Task: estimate the r²SCAN result for BiZnLaO in P4/nmm, no. 129.
Answer: occupation n_5d per La atom 1.3, La 5d-band center vs. VBM (occupied states) -4.63 eV, occupation n_4f per La atom 0.2, La 4f-band center vs. VBM (occupied states) -3.69 eV, occupation n_3d per Zn atom 10 and Zn 3d-band center vs. VBM (occupied states) -7.90 eV

Q: What does r²SCAN give for Zn3AgNi2 in P4/mmm, no. 123?
A: The shear modulus is 47.7 GPa, the Young's modulus of elasticity is 128 GPa, the ν is 0.35, the volumetric mass density is 9.04 g/cm³, the K is 138 GPa and the universal anisotropy is 2.0.

Task: estimate the r2SCAN shifted to the HSE06 gap result for SrPbGeO4 in P212121.
Answer: direct-transition absorption onset at α = 1 × 10⁴ cm⁻¹ 4.84 eV, calculated absorption edge offset above Eg 0.06 eV, direct-transition absorption onset at α = 10 × 10⁴ cm⁻¹ 4.89 eV, α at 589 nm (direct transitions only) 0.00 per μm and ideal PCE at 0.5 μm absorber thickness (direct transitions only) 0.0 %

Q: What does r²SCAN give for InZn3Ti4 in P4/mmm, no. 123?
A: The bulk modulus K is 111 GPa.

Q: What does HSE06 give for TlPdS2O8 in P-1, no. 2?
A: The calculated band gap is 2.34 eV.

Task: estimate the r2SCAN+rVV10 result for GaRb3P2 in Ibam, no. 72.
Answer: hole effective mass along [100] 0.85 m0, mh* along c 0.99 m0 and mh* (∥ b) 5.8 m0

Task: estimate the r2SCAN+rVV10 result for C9H5CrFO3 in P21/c, no. 14.
Answer: energy above hull (E_hull) 417 meV per atom, cohesion energy 5.35 eV/atom and volumetric mass density 1.85 g/cm³

Q: What does r²SCAN give for Ag4PtLa5 in P4/mmm, no. 123?
A: The average Bader volume per La atom is 24.1 Å^3, the average Bader volume per Pt atom is 29.9 Å^3 and the average Bader volume per Ag atom is 30.2 Å^3.

Q: What does r2SCAN+rVV10 give for RaTl2O2 in R-3m, no. 166?
A: The effective mass of electrons is 0.23 m0.

Q: What does r2SCAN+rVV10 give for Ho2CeK2S6 in C2/m, no. 12?
A: The hole effective mass along [100] is 1.2 m0, the mh* (∥ b) is 1.7 m0 and the effective hole mass along the ab-plane normal is 6.2 m0.

Task: estimate the r2SCAN+rVV10 result for C6H6As2Cl4N2 in P-1, no. 2.
Answer: enthalpy of formation -0.26 eV/atom

Task: estimate the r²SCAN result for RhOsCe2As2O2 in P-4m2, no. 115.
Answer: size of the spin moment per cerium atom with spin-orbit interaction included 0.72 μB

Q: What does r2SCAN+rVV10 give for β-CdO2H2?
A: The ratio of bulk modulus to shear modulus is 2.10, the longitudinal speed of sound is 4.26 km s⁻¹, the shear-wave speed cs is 2.30 km s⁻¹, the average sound velocity is 2.57 km s⁻¹, the characteristic Debye temperature Θ is 358 K and the minimum lattice thermal conductivity κ_min is 1.1 W/m-K.

Q: What does r²SCAN give for Cu3Mg2Y in P63/mmc, no. 194?
A: The average volume per atom is 17.6 Å³ per atom.

Q: What does r2SCAN+rVV10 give for NbAtCl3 in Immm?
A: The energy separation ΔE to the next valence band is 0.34 eV.

Q: What does HSE06 give for Rb4H2ClF in P2/m, no. 10?
A: The calculated band gap is 4.25 eV.

Task: estimate the r2SCAN+SOC result for Ag3AsS4 in P-43n, no. 218.
Answer: spin-orbit splitting energy Δ0 of the valence band 0.003 eV, spin splitting of the valence band 0.00 meV and CB spin splitting 0.00 meV

Q: What does r2SCAN+rVV10 give for C16H18O3 in P21, no. 4?
A: The average volume per atom is 8.1 Å³ per atom.

Task: estimate the r²SCAN result for PuBa3Tl2O9 in P-3m1, no. 164.
Answer: average volume per atom 16.2 Å³ per atom

Task: estimate the r²SCAN result for Sc4MgPd2Zn in R-3m.
Answer: Fermi-level density of states 0.63 per eV per atom

Task: estimate the HSE06 result for RbPaVO5 in C2/c.
Answer: calculated direct gap Eg^dir 2.35 eV and bandgap calculated with spin–orbit coupling (SOC) 2.24 eV

Task: estimate the r2SCAN+U result for Cr3ScO9 in Cc, no. 9.
Answer: enthalpy of formation -2.10 eV/atom

Q: What does r²SCAN give for AuPtPdBa6 in P-31c, no. 163?
A: The absolute value of eQV_zz/h at the palladium nucleus is 8.95 MHz and the highest nuclear quadrupole resonance frequency of palladium is 2.69 MHz.

Q: What does r2SCAN+rVV10 give for Sc(NO3)3 in P21/c?
A: The enthalpy of formation is -1.00 eV/atom.

Q: What does r²SCAN give for Ir2UGe2 in P4/nmm, no. 129?
A: The L* value is 75, the redness (a*) is 3, the color parameter b* is 4 and the CIELAB chroma is 5.

Task: estimate the r2SCAN+rVV10 result for C8H5F6NO4S2 in Fdd2, no. 43.
Answer: electron m* (∥ a) 1.8 m0

Task: estimate the r²SCAN result for langasite-type SnGa5La3O14.
Answer: mean Bader effective charge QB of La 2.24 e, mean Bader effective charge QB of Ga 1.92 e, mean Bader effective charge QB of Sn 2.57 e and mean Bader effective charge QB of O -1.35 e

Q: What does r²SCAN give for Ag2PuLiSb2 in P-3m1, no. 164?
A: The size of the spin moment per plutonium atom with spin-orbit interaction included is 4.94 μB.

Task: estimate the r2SCAN+rVV10 result for BiY5Te4 in Immm, no. 71.
Answer: mean Bader effective charge QB of Y 1.64 e, mean Bader effective charge QB of Bi -1.80 e and mean Bader effective charge QB of Te -1.61 e

Task: estimate the r²SCAN result for In3Pt2IrY3 in P-62m, no. 189.
Answer: average Bader volume per Y atom 15.4 Å^3, average Bader volume per Ir atom 25.7 Å^3, average Bader volume per Pt atom 29.6 Å^3 and average Bader volume per In atom 21.1 Å^3

Task: estimate the r²SCAN result for Fe5Co2 in C2/m.
Answer: electric field gradient Vzz at Co -1.48 ×10²¹ V/m², ηQ(Co) 0.09, absolute value of eQV_zz/h at the cobalt nucleus 15.0 MHz and highest nuclear quadrupole resonance frequency of cobalt 3.22 MHz

Q: What does r²SCAN give for GaAuNb4C2 in P-6m2, no. 187?
A: The hyperbolic spectral bandwidth Δ(ħω) is 0.14 eV and the mean interband ε″ (800–2500 nm) is 40.